DFT results

CuF (F-43m); r2SCAN+rVV10; enthalpy of formation -0.9 eV per atom
Heusler Pd$_{2}$ZrAl (No. 225); r2SCANh; V/N 16 A^3/atom